{"compound": "α-Al2O3", "space_group": "R-3c", "system": "vacancy of Al next to interstitial H, charge -1, spin 1/2, about C1 symmetry, nucleus: Al with 6 O at 1.85 to 1.97 Å, 3.99 Å from the atom with the most spin", "method": "DD-PBE0 on HSE06 geometries", "remark": "the isotropic part lacks core polarization", "²⁷Al isotropic hyperfine coupling constant [MHz]": 4.72, "axial hyperfine coupling constant b of ²⁷Al with A∥ = a + 2b [MHz]": 1.78}